Calculated properties

Q: What does rev-vdW-DF2//r²SCAN+rVV10 give for the reaction O-H* + Mn(iPr-amd)2 → O-Mn(iPr-amd)* + HiPr-amd (first ligand exchange; iPr-amd = N,N'-diisopropylacetamidinato) on α-cristobalite SiO2(101) with 4.9 single silanols per nm² (1.63 nm² cell) (remark: r2SCAN+rVV10 missed its lab check on barriers; a lower path may exist; a second program differs on some of this step's energies)?
A: The activation barrier from the adsorbed state is 0.21 eV, the transition state energy with respect to the isolated reactants is -0.87 eV, the reverse reaction barrier relative to the adsorbed product state is 0.56 eV and the overall reaction barrier, maximum energy rise from any state to a subsequent state, including product desorption is 0.76 eV.

Task: estimate the HSE06-D3(BJ)//r²SCAN+rVV10 result for the reaction Al(CH3)3(g) → Al(CH3)2* + CH3* (dissociative adsorption; Al(CH3)2 goes to the N atom and CH3 to the In atom) at two bonded surface atoms (bare In and bare N) on clean InN(11-20) (1.40 nm² cell) (remark: r2SCAN+rVV10 missed its lab check on barriers; the saddle covers only part of the step; the saddle may be that of another motion).
Answer: activation barrier from the adsorbed state 0.42 eV, transition state energy with respect to the isolated reactants -2.55 eV and energy barrier of the reverse step 0.18 eV

Task: estimate the rev-vdW-DF2 on r²SCAN+rVV10 geometries result for the reaction Nb-O + CH3OH → Nb-OCH3 + H-O of one molecule with one Nb-O bond in amorphous Nb2O5 (at one 2.15 Å bond picked as typical, with the attacked Nb bonded to 6 O, and the leaving O to 3 Nb at angles of 118° and 131° to the bond) (remark: barely checked against measurements; a learned potential made the glass; other bonds change too; probably about 0.2 eV too low, to judge by coupled cluster on molecules; the search is unsure in glasses with a metal; includes the molecule's move from another atom, where it may react more easily; the attacked bond doesn't fully break).
Answer: activation energy Ea from the lowest-energy pre-reaction state at the bond 1.43 eV

Task: estimate the RPBE//r²SCAN+rVV10 result for the etch step (*N)(*O)2SiF + HCl(g) → (*N)(*O)SiClF + *OH (HCl breaking the Si-O back bond) on amorphous Si2N2O with 1.7 NH2, 3.4 OH and 3.4 NH per nm² (at the Si that starts bonded to F at 1.59, O at 1.62, O at 1.62 and N at 1.70 Å, whose 1.62 Å bond breaks, 1.18 nm² cell) (remark: r2SCAN+rVV10 missed its lab check on barriers; a proton is already shared or passed in the adsorbed state; its edge-sharing tetrahedra may be unusually reactive; one patch of a glass that a learned potential made; one site of one small amorphous model; the surface is metastable, as it has a lower form).
Answer: energy barrier from the adsorbed reactants to the transition state 1.59 eV

Q: What does RPBE//r²SCAN+rVV10 give for the reaction SiCl2(g) + H* → SiHCl2* (insertion in a surface bond) at a surface Ge atom on H-terminated Ge(111) (1.25 nm² surface cell) (remark: not checked against measurements)?
A: The activation barrier from the adsorbed state is 0.61 eV, the transition state energy with respect to the isolated reactants is 0.63 eV and the energy barrier of the reverse step is 1.88 eV.

Task: estimate the ωB97M-V//r²SCAN+rVV10 result for the ligand transfer F* + Hacac → acac* + HF, which hands acac to a top Zn atom (originally bonded to 5 F) on (110)-oriented ZnF2 surface (1.65 nm² surface cell) (remark: r2SCAN+rVV10 missed its lab check on barriers; a lower path may exist).
Answer: intrinsic activation energy (relative to the adsorbed reactant) 0.95 eV, TS energy relative to separated reactants -0.79 eV and activation energy of the reverse reaction, measured from the adsorbed products 0.03 eV

Q: What does ωB97M-V//r²SCAN+rVV10 give for the reaction OH* + N2H4 → NHNH2* + H2O (surface group's replacement) on hydroxylated ZnO (wurtzite) (0001), 5.6 bridging OH/nm^2 (1.08 nm² surface cell) (remark: not checked against measurements; a more strongly bound state lies off this path; the polar slab has an unscreened field; the product isn't quite the equation's)?
A: The activation barrier from the adsorbed state is 0.29 eV and the overall reaction barrier, maximum energy rise from any state to a subsequent state, including product desorption is 1.23 eV.

Task: estimate the r²SCAN+rVV10 result for the reaction NMe2* + H* → HNMe2 (ligand's removal by adsorbed hydrogen; following HNMe2 → NMe2* + H*) on adsorbate-free Cu(111) (0.88 nm² surface cell) (remark: not checked against measurements).
Answer: energy barrier measured from the start of the path 1.05 eV and reverse reaction barrier relative to the adsorbed product state 1.63 eV

Task: estimate the HSE06-D3(BJ)//r²SCAN+rVV10 result for the reaction N-H* + HfI4 → N-HfI3* + HI (first ligand exchange) on β-Si3N4(0001) bearing 6.0 NH2 groups and 6.0 NH groups per nm² (1.50 nm² surface cell) (remark: r2SCAN+rVV10 missed its lab check on barriers; a lower path may exist).
Answer: activation barrier from the adsorbed state 0.47 eV

Q: What does r²SCAN+rVV10 give for the reaction O-H* + GeCl4 → O-GeCl3* + HCl (first ligand exchange) on hydroxylated monoclinic HfO2(-111), with 2.3 terminal OH and 2.3 bridging OH per nm² (1.31 nm² cell) (remark: this method missed its lab check on barriers; other bonds change too; the saddle may be that of another motion)?
A: The activation energy from an intermediate is 1.10 eV, the ETS relative to the separated reactants is -0.97 eV and the ΔE‡_rev (from an intermediate) is 0.73 eV.

Task: estimate the HSE06-D3(BJ)//r²SCAN+rVV10 result for the etch step *Ta + *OH + HF(g) → *Ta-F + H2O(g) (HF turning OH into H2O) on amorphous Ta2O5 surface with a coverage of 4.7 OH/nm² (before the step the site Ta has bonds to O of 1.90, 1.90, 1.90, 2.04, 2.09 and 2.10 Å, 1.27 nm² slab cell) (remark: not checked against measurements; a higher saddle may lie on the way; one patch of a glass that a learned potential made; other bonds change too; the saddle covers only a later part of the step; the surface is metastable, as it has a lower form).
Answer: energy barrier from the adsorbed reactants to the transition state 0.57 eV

Q: What does HSE06-D3(BJ)//r²SCAN+rVV10 with a ωB97M-V cluster correction give for the etch step (*Si)2(*SiH)Si(OCH3) + HCl(g) → (*Si)2SiCl(OCH3) + *SiH2 (HCl breaking the Si-Si dimer bond) on Si(100)-(2×1), with one H on each dimer atom (1.18 nm² cell) (remark: r2SCAN+rVV10 missed its lab check on barriers)?
A: The energy barrier from the adsorbed reactants to the transition state is 1.52 eV, the barrier height relative to the separated reactants is 1.20 eV and the Ea (reverse) is 2.32 eV.

Q: What does PBE0-D3(BJ) on r²SCAN+rVV10 geometries give for the reaction W-O + H2S → W-SH + H-O of one molecule with one W-O bond in vitreous WO3 (attack at the W of one WO5 unit, 2.02 Å bond taken as typical, leaving O shared by 2 W with a bridging angle of 170°) (remark: barely checked against measurements; a learned potential made the glass; other bonds change too; its cells are open ones, with large voids; probably about 0.2 eV too low, to judge by coupled cluster on molecules; the search is unsure in glasses with a metal; the attacked bond doesn't fully break)?
A: The activation energy Ea from the lowest-energy pre-reaction state at the bond is 1.05 eV.

Task: estimate the HSE06-D3(BJ)//r²SCAN+rVV10 result for the etch step CCl4(g) → CCl3 (near the surface, with no covalent bond to it) + Cl (on 1 Ga) (CCl4 breaking its C-Cl bond) on bare GaP(110) surface (1.25 nm² surface cell) (remark: not checked against measurements).
Answer: intrinsic activation energy (relative to the adsorbed reactant) 0.74 eV, TS energy relative to separated reactants 0.17 eV, Eb,rev 0.43 eV and overall barrier (largest rise from any state to a later one) 0.74 eV

Q: What does r²SCAN+rVV10 give for the etch step (*Cl)2(*O)TiCl2 → the surface without it + TiCl4(g) (TiCl4 leaving; once the site has reacted with 4 HCl) on bare TiO2 anatase (001) (1.28 nm² surface cell) (remark: not checked against measurements; it's only for a move to another site; the saddle may be that of another motion; the surface is metastable, as it has a lower form)?
A: The activation energy barrier is 1.23 eV and the activation energy of the reverse reaction, measured from the adsorbed products is 0.13 eV.

Task: estimate the r²SCAN+rVV10 result for the reaction PH3(g) + CH3* → PH2* + CH4(g) (exchange with a surface group; the molecule's H atom bonds to the surface group's C atom, and the rest of the molecule stays on the surface) at a surface In atom on otherwise clean InAs(110) surface (H adsorbed on a neighbouring As atom, 1.57 nm² slab cell) (remark: not checked against measurements).
Answer: activation barrier from the adsorbed state 1.02 eV, transition state energy with respect to the isolated reactants 0.26 eV and reverse reaction barrier relative to the adsorbed product state 1.41 eV